crystal, space group, method, formation energy per atom [eV/atom]
BaRhZn2, "Cmcm, no. 63", r²SCAN, -0.39
Na2CuFeO4, "P2/m, no. 10", r2SCAN+U, -1.48
Mg2ZrIn3, "Cmmm, no. 65", r²SCAN, -0.29
C10H8FNO2S, P-1, r2SCAN+rVV10, -0.16
Ba2CaCr2F14, "P2/c, no. 13", r2SCAN+U, -3.41
PbMgI4, "C2/m, no. 12", r2SCAN+rVV10, -0.96
TaV4Ga3, "Immm, no. 71", r²SCAN, -0.21
La3NTe3, "C2/m, no. 12", r2SCAN+rVV10, -1.88
C2H5ClN4, "P21/c, no. 14", r2SCAN+rVV10, -0.12
KScPuCl6, "P-31c, no. 163", r2SCAN+U, -2.36
NaBi2NbO6, "P21/c, no. 14", r²SCAN, -1.98
La8GeSb5, "I-4, no. 82", r2SCAN+rVV10, -1.27
CaMo3(BO3)4, "C2, no. 5", r2SCAN+U, -2.50
Sc2Pt4SnSi, "Amm2, no. 38", r²SCAN, -1.03
La3MgAlTe7, P63, r2SCAN+rVV10, -1.47
Ti3TaIr2, P4/mmm, r²SCAN, -0.66